Simulation summary

r2SCAN+rVV10 predicts that Fe substituting for Rh in TiRhCo2 in P4/mmm (1 in 8) (remark: doubtful: the cells may be in different spin or electronic states, so their differences needn't come from the stated change) has a ΔE_sub of -2.53 eV.
DFT (r2SCAN) gives Ca₃PdIn₃Sn₂ in P6̄2m a calculated VBM–CBM gap of 0.00 eV.
DFT (r2SCAN) predicts that TiW₄Si₁₀ in I4/mmm has a density of states N(E) averaged over approximately EF ± 0.4 eV of 0.184 states/eV per atom.
DFT (LDA) gives Cl substituting for S in CrS2 in Pa-3 (6.25% Cl) a density of states N(E) averaged over approximately EF ± 0.4 eV of 0.466 states/eV per atom, an electron spin polarization in an energy window around EF of -35.10 %, a net spin magnetisation per cell of 17 μ_B and a highest spin magnetic moment among all atomic sites of 2.419 μ_B.
DFT-PBEsol gives WRhPt3Ni in Cmcm a density of states N(E) averaged over approximately EF ± 0.4 eV of 1.062 states/eV per atom, a GH of 100.8 GPa, a Hill-averaged Young's modulus of 270.8 GPa, a Poisson's ratio (Hill) of 0.343, a polycrystalline P-wave velocity of 4.812 km s⁻¹ and a polycrystalline shear wave velocity of 2.351 km s⁻¹.
hybrid DFT (HSE06) gives a neutral barium-site vacancy (site 2 of 3) in Ba₅LaO₆ in C2/m (36-atom supercell, referenced to the pure elements) (remark: doubtful: it includes the strain energy of another functional's geometry) a ΔEf of 0.39 eV.
r2SCAN+SOC gives a neutral calcium-site vacancy in CaIr₂Si in I4₁/amd (32-atom supercell, referenced to the pure elements) (remark: doubtful: it includes the strain energy of another functional's geometry) a ΔEf of 4.26 eV.
hybrid DFT (HSE06) gives a (100)-oriented MnAuO₃ surface in P2₁/m (d_slab = 8.9 Å) (remark: not the ground state) a total magnetic moment per atom of 0.80 μB/atom.
MACE-MPA-0 (machine-learned potential) gives MnFe₂Ni₂ in P4/mmm (remark: doubtful: it relaxed to a cell whose proportions differ from the given one's by over 8%) a cell volume per atom of 11.4 Å³/atom.
MACE-MPA-0 (machine-learned potential) predicts that Mo2WNi3P3 in Amm2 has a GH of 101.9 GPa, a Hill-averaged Young's modulus of 274.4 GPa, a max. Γ phonon freq. (computed cell) of 362.1 cm-1, a formation energy referenced to the P6̄2m phases of WNiP and MoNiP of -1.270 meV per atom, a Poisson's ratio (Hill) of 0.346 and a polycrystalline P-wave velocity of 6.630 km s⁻¹.
DFT (r2SCAN) gives a (110)-oriented MgZrPtPd surface in F4̄3m (d_slab = 9.2 Å) a WF of 3.99 eV.
MACE-MPA-0 (machine-learned potential) predicts that LuSc5Se4S4 in P-1 has a bulk modulus of 55 GPa.
hybrid DFT (HSE06) predicts that mercury-site aluminum (site 2 of 2) in Hg₃ZnSe₄ in I4̄2m (1-in-12 replacement) has a calculated largest spacing between adjacent energy levels near the Fermi level of 0.403 eV and a calculated energy separation between the highest filled and lowest empty states of 0.000 eV.
PBEsol+DMFT gives VMnCoPt in P-1 a largest local d moment surviving at long times in the paramagnet of 2.707 μ_B and an instantaneous d-shell moment (maximum over sites) of 3.149 μ_B.
DFT-PBEsol predicts that a (110)-oriented Ru₂NiAl₃ surface in P4/mmm (d_slab = 6.3 Å) has a specific surface energy of 2.31 J m⁻².
PET-OMat-S (machine-learned potential) gives La₂Pt₃NiIn₂ in P3m1 an E_f of -0.79 eV per atom.
TM predicts that a (112̄0)-oriented Al₂BP₂As surface in P3m1 (d_slab = 7.4 Å) has an E_vac − E_VBM of 5.38 eV.
GAM predicts that a (100)-oriented CuIn₂AsTe₂ surface in I4̄m2 (d_slab = 8.7 Å) (remark: doubtful: it includes the strain energy of another functional's geometry) has a specific surface energy of 0.30 J m⁻².
WC gives a (110)-oriented Zr₂RuPd surface in P4/mmm (d_slab = 9.1 Å) (remark: doubtful: it includes the strain energy of another functional's geometry) a specific surface energy of 1.72 J m⁻².
hybrid DFT (HSE06) gives Cs2PdH4 in P42/mnm a cell volume per atom of 24.9 Å³/atom.
r2SCAN+D3(BJ) predicts that tungsten-site niobium (6-fold site) in a sheet of WSTe (1-in-12 replacement) has a calculated largest spacing between adjacent energy levels near the Fermi level of 1.162 eV and a calculated energy separation between the highest filled and lowest empty states of 0.000 eV.
rev-vdW-DF2 gives Sn2Ge2STe3 in Pm a cell volume per atom of 28.2 Å³/atom.
DFT (r2SCAN) gives a neutral antimony-site vacancy (next to 1 Al and 3 In) in In₄Al₄As₅Sb₃ in Cm (32-atom supercell, referenced to the pure elements) a ΔEf of 2.30 eV.
DFT (LDA) predicts that a (101̄0)-oriented CsMgI₃ surface in P6₃/mmc (d_slab = 14.1 Å) has a conduction band minimum below the vacuum level of 2.25 eV.